When trigonal La6TiGe2S14 [P3] is calculated with r2SCAN meta-GGA, the B/G ratio is 1.93, the P-wave velocity VP is 4.90 km s⁻¹, the shear-wave speed cs is 2.71 km s⁻¹, the average elastic wave velocity vm is 3.02 km s⁻¹, the Debye temp. is 313 K and the lower limit of lattice thermal conductivity is 0.70 W/m·K.
We ran r2SCAN meta-GGA on tetragonal La3Rh2B2N3 [I4/mmm] and found that its density of states at the Fermi level is 0.20 per eV per atom.
We ran r2SCAN meta-GGA on tetragonal Zr2MnCoIr2Al2 [P-4m2] and found that its DOS at the Fermi level (SOC included) is 0.27 per eV per atom and its cohesive energy with SOC is 5.63 eV atom⁻¹.
When triclinic Ba2MgFe2B2P4O18 [P1] is calculated with r2SCAN+U, the elastic constant C44 is 62.3 GPa, the elastic constant C55 is 57.2 GPa, the elastic constant C66 is 44.7 GPa, the elastic constant C14 is -4.5 GPa, the elastic constant C15 is -5.7 GPa and the elastic constant C16 is 8.7 GPa.
When tetragonal BaLaCuO2(BO3) [P4bm] is calculated with r2SCAN meta-GGA, the modulus of elasticity in shear is 60.2 GPa, the modulus of elasticity is 154 GPa, the Poisson's ratio is 0.28, the density is 6.12 g/cm^3, the bulk modulus is 114 GPa and the universal anisotropy index A^U is 0.40.
When monoclinic Y2FeAlO6 [P21/c] is calculated with r2SCAN+U, the B/G ratio is 1.91, the P-wave velocity VP is 7.91 km s⁻¹, the shear-wave speed cs is 4.39 km s⁻¹, the average elastic wave velocity vm is 4.89 km s⁻¹, the Debye temp. is 659 K and the lower limit of lattice thermal conductivity is 1.9 W/m·K.
When triclinic lead(II) hexanoate [P-1] is calculated with r2SCAN+rVV10 shifted to the HSE06 gap, the refractive index in the long-wavelength limit is 1.65, the electronic part of the relative permittivity (εel) is 2.73, the n(589 nm) is 1.67, the optical anisotropy Δn in the long-wavelength limit is 0.032, the optical birefringence at 589 nm is 0.034 and the Abbe number is 48.
We ran r2SCAN+rVV10 on tetragonal MgBi2 [I4/mmm] and found that its optical dielectric constant (real part, 633 nm) is -6.1 and its Im(ε) at 633 nm is 13.
We ran r2SCAN meta-GGA on SrAg2Zn2 [P4/nmm] and found that its Drude plasma energy ħΩ_p is 5.56 eV, its root mean square (RMS) electron velocity on the Fermi surface is 7.57 ×10⁵ m/s, its resistivity–mean free path product (ρλ) is 12.9 ×10⁻¹⁶ Ω m², its lowest plasma frequency ωp is 4.62 eV, its maximum plasma frequency is 5.98 eV and its figure of merit ρλ along the optimal transport axis is 10.9 ×10⁻¹⁶ Ω m².
We ran r2SCAN meta-GGA on BaTe3O7 [P21/c] and found that its calculated min. direct gap is 3.68 eV and its calculated Eg (with SOC) is 3.63 eV.
We ran r2SCAN+rVV10 on Ba2BiMnSe5 [Cmc21] and found that its Mn magnetic moment is 3.84 μ_B.
We ran r2SCAN meta-GGA on orthorhombic ZrTa2Ru [Immm] and found that its 400–700 nm absorption cross section per volume of a sphere in water in the small-particle limit is 9.6 μm²/μm³ and its 700–1350 nm absorption cross section per volume of a sphere in water in the small-particle limit is 3.5 μm²/μm³.
We ran r2SCAN+rVV10 on rhombohedral CaCo [R-3m] and found that its color coordinate L* is 74, its a* value is -1, its b* (CIELAB color) is 1 and its CIELAB chroma is 2.
When monoclinic La2Ni2Sn [C2/c] is calculated with r2SCAN meta-GGA, the Drude plasma energy ħΩ_p is 1.74 eV, the root mean square (RMS) electron velocity on the Fermi surface is 2.11 ×10⁵ m/s, the resistivity–mean free path product (ρλ) is 37.1 ×10⁻¹⁶ Ω m², the lowest plasma frequency ωp is 1.38 eV, the maximum plasma frequency is 2.00 eV and the figure of merit ρλ along the optimal transport axis is 29.6 ×10⁻¹⁶ Ω m².
We ran r2SCAN+rVV10 on trigonal RbCaScBr6 [P-31c] and found that its E_f is -2.08 eV atom⁻¹.
When Ag3Br2Cl4 [C2/m] is calculated with r2SCAN+rVV10, the Br–Br nearest-neighbor distance is 2.35 angstrom and the minimum Ag–Cl interatomic distance is 2.43 angstrom.